Compound & Case & Functional & Remark & E_seg,min (from a bulk Cu substitutional site, negative if bound) [eV] \\
\hline
Fe in the symmetric tilt Σ3(111)/[11̄0] GB of fcc Cu & one solute atom per 0.66 nm² & PBEsol & the same calculation in r2SCAN missed its lab check & 0.01 \\